| Formula | Space group | Case | Functional | Distance from the Si atom to its nearest neighbour, Te (charge +2) [Å] | Displacement of the Si atom from the lattice site (charge +2) [Å] | Distance from the Si atom to its nearest neighbour, Te (charge +1) [Å] | Displacement of the Si atom from the lattice site (charge +1) [Å] | Distance from the Si atom to its nearest neighbour, Te (charge -1) [Å] | Displacement of the Si atom from the lattice site (charge -1) [Å] |
|---|---|---|---|---|---|---|---|---|---|
| cubic ordered Mg0.75Cd0.25Te | P-43m | silicon replacing cadmium (Si(Cd)), alloy with ordered site occupancies | DFT-HSE06 | 2.54 | 0.02 | 2.69 | 0.01 | 2.78 | 1.47 |